{"formula": "Br6 H1 Os1", "sg": "#12", "xc": "PET-OMat-S+D3(BJ) (machine-learned potential)", "average volume per atom [Å3/atom]": 26.9}
{"formula": "ε-InSe", "case": "+1% uniaxial strain along [11-20]", "xc": "r2SCAN+D3(BJ)", "lowest optical phonon frequency at Γ (imaginary shown as negative) [1/cm]": 17.28}